DFT results

Compound  Space group  Method  Result
W3Re2Si3C  P63/mcm  DFT-r2SCAN  cell volume per atom 13.0 Å3/atom
Tl2CdSnTe4  I-42m  DFT-r2SCAN  ρ_calc 7.02 g/cm³; energy above the lowest-energy combination of other phases -7 meV/atom
RbCaBi  P4/nmm  DFT-PBE  net magnetization 0.00 Bohr magnetons per atom
IF5  I4  r²SCAN+rVV10  net magnetization 0.00 Bohr magnetons per atom